DFT results

r²SCAN with HSE06 band edges gives tellurium on the zinc site (Te_Zn) in ordered ZnTe₀.₅S₀.₅ (#8) (2a (0.23, 0, 0.75)) a unpaired electrons (charge +2) of 0.00, a unpaired electrons (charge +1) of 1, a unpaired electrons (charge 0) of 0.00, a unpaired electrons (charge -1) of 1 and a unpaired electrons (charge -2) of 0.00. r²SCAN with HSE06 band edges gives Sb on Sn's site in BaCu2SnS4 (P3121) an emission width at 300 K (hole capture at charge 0) of 0.27 eV. r²SCAN gives a neutral ruthenium vacancy (V_Ru) in strontium ruthenium oxide (SrRu₂O₈) (#148) (Ru-rich limit) a unrelaxed formation energy of 12.42 eV and a change of net moment of -4 μB. HSE06 predicts that a (011̄5)-oriented surface of ordered Sr₀.₅Ca₀.₅F₂ (#166) (terminated by F over Ca, from the bulk band edges) has an ionization potential of 8.8 eV.